PBEsol run on VSnO2 (R-3m) finished: cell volume per atom = 13.3 Å³/atom
r²SCAN run on Ba-Ga-Al-Sn compound Ba₅Ga₂Al₃Sn (P6̄m2, #187), Cu_Ga center, 1 in 6 finished: unit-cell parameter a = 6.038 Å, unit-cell parameter c = 11.09 Å, avg. dopant–NN distance (3 neighbors) = 2.451 Å, change in average atomic volume = 0.625 %
PBE0-1/3 run on Na₃POS₃ (Cmc2₁, #36), Se_S center (5-fold site), 4.17% Se finished: computed largest E_g near the Fermi energy = 5.333 eV, computed energy gap between occupied and unoccupied states = 5.333 eV
PBEsol run on CaPd₄Ge₂ (calcium palladium germanide) (P4₂/mnm, #136), (001)-oriented surface, 9.6 Å film finished: E_vac − E_F = 4.18 eV
PBEsol run on HgZn₄S₃Se₂ (Imm2, #44), (100)-oriented surface, 7.9 Å film finished: EA = 4.17 eV
r²SCAN run on Cd5HgSSe5 (R3), P substituting for Se (site 2 of 3), 1 in 20 finished: computed largest E_g near the Fermi energy = 0.841 eV, computed energy gap between occupied and unoccupied states = 0.000 eV
PET-OMat-S (machine-learned potential) run on trigonal Ge₂Bi₂Te₅, neutral Liᵢ center, 36-atom cell, from the pure elements (remark: doubtful: it includes the strain energy of another functional's geometry) finished: defect formation energy = -1.14 eV
HSE06 run on r-TiAl₂, Ni_Al center (next to 8 Al and 4 Ti), 1 in 16 finished: substitutional energy = -0.07 eV
PBEsol run on La-Pt-Zn compound La₅PtZn₄ (P4/mmm, #123), (110)-oriented surface, 10.4 Å film finished: computed energy band gap = 0.00 eV
PBEsol run on Co-Pt-Al compound Co₂PtAl₃ (P4/mmm, #123), (110)-oriented surface, 7.9 Å film finished: E_vac − E_F = 5.00 eV
PBEsol run on Ba₃CrN₃ (barium chromium nitride) (P6₃/m, #176), (0001)-oriented surface, 13.5 Å film finished: E_vac − E_F = 2.22 eV
PBEsol+D3(BJ) run on CaHOF (Pmn21), (100) surface, 10.6 Å film (remark: doubtful: it includes the strain energy of another functional's geometry) finished: surface energy = 0.95 J/m²
r2SCAN+D3(BJ) run on RbO₂ (rubidium oxide) (C2/c, #15), (010)-oriented surface, 6.8 Å film finished: density of electronic states g(E) within roughly 0.2 eV on either side of the Fermi level = 1.291 states/eV per atom
r²SCAN run on Zr₂Sb (zirconium antimonide) (I4/mmm, #139) finished: unit-cell parameter a = 4.127 Å, unit-cell parameter c = 15.98 Å
LDA run on Ga3PAs2 (P3m1), neutral P-on-Ga antisite (site 2 of 6), 36-atom cell, from the pure elements (remark: doubtful: it includes the strain energy of another functional's geometry) finished: defect formation energy = 2.48 eV
HISS run on Ag₂TlAsS₄ (I222, #23) finished: computed E_g^dir = 2.274 eV, directional harmonic mean hole mass ⟨1/m_h*⟩⁻¹ = 0.452 m0
WC run on SrHOBr (P6₃mc, #186), (112̄0)-oriented surface, 10.4 Å film (remark: doubtful: it includes the strain energy of another functional's geometry) finished: surface energy = 0.39 J/m²
HISS run on BaAgF₅ (barium silver fluoride) (P1̄, #2), (001)-oriented surface, 7.6 Å film finished: computed energy band gap = 4.36 eV
r²SCAN run on Sc₂Ni₆Si (scandium nickel silicide) (P3̄m1, #164), (0001)-oriented surface, 10.6 Å film finished: E_vac − E_F = 4.55 eV
HSE06 run on Fe-Ir-Al compound Fe₄IrAl₅ (P4/mmm, #123), (110)-oriented surface, 6.1 Å film finished: density of electronic states g(E) within roughly 0.2 eV on either side of the Fermi level = 0.259 states/eV per atom, near-E_F spin polarization = 6.50 %, maximum local spin moment = 2.906 μB
EAM (force field) run on Zr-Ti-Pt-Pd compound ZrTi₃Pt₄Pd₈ (I4/mmm, #139) finished: cell volume per atom = 15.9 Å³/atom
HSE06 run on orthorhombic ZnSiN₂ (Pna2₁, #33), Fe_Si center, 1 in 8 finished: unit-cell parameter a = 5.288 Å, unit-cell edge length b = 6.255 Å, unit-cell parameter c = 5.058 Å, avg. dopant–NN distance (4 neighbors) = 1.872 Å, change in average atomic volume = 1.546 %
r²SCAN run on RuB (ruthenium boride), thin (112̄0)-oriented layer, about 7 Å thick finished: density of electronic states g(E) within roughly 0.2 eV on either side of the Fermi level = 0.478 states/eV per atom
vdW-DF-C09 run on La₆C₂N (C2/m, #12), (010)-oriented surface, 5.5 Å film finished: density of electronic states g(E) within roughly 0.2 eV on either side of the Fermi level = 1.032 states/eV per atom
rev-vdW-DF2 run on ZrSnSSe₃ (Pm, #6), two-dimensional (2D) nanosheet, 2 layers finished: computed E_g^dir = 0.891 eV
r2SCAN+rVV10 run on Ba₂TiSnO₆ (barium titanium tin oxide) (P4/mmm, #123) finished: ΔE_f = -3.06 eV/atom
PBEsol run on TiSi₂ (titanium silicide) (P3₂12, #153), Bi_Ti center, 1 in 9 finished: substitutional energy = 5.07 eV
HSE12s run on AuIn₄Sb (gold indium antimonide) (R3̄m, #166), (112̄0)-oriented surface, 6.9 Å film finished: computed energy band gap = 0.00 eV
HSE06 run on MgHgZn2Te4 (P3m1), neutral Hg-on-Mg antisite, 32-atom cell finished: computed largest E_g near the Fermi energy = 1.234 eV, computed energy gap between occupied and unoccupied states = 1.234 eV
r²SCAN run on La₄BiAs₂Se (P2/m, #10) finished: unit-cell parameter a = 7.684 Å, unit-cell edge length b = 4.445 Å, unit-cell parameter c = 7.748 Å
LDA run on IrSn4 (P4/nbm), (100) surface, 9.5 Å film (remark: doubtful) finished: density of electronic states g(E) within roughly 0.2 eV on either side of the Fermi level = 0.681 states/eV per atom
LDA run on V-Mo-Ru compound V₂MoRu (P4/mmm, #123), neutral vanadium-on-Ru antisite defect, 32-atom cell, from the pure elements (remark: doubtful: it includes the strain energy of another functional's geometry) finished: defect formation energy = 0.21 eV